{"formula": "Ag₅Ge", "sg": "R32, no. 155", "xc": "r²SCAN", "mean atomic volume [Å3/atom]": 17}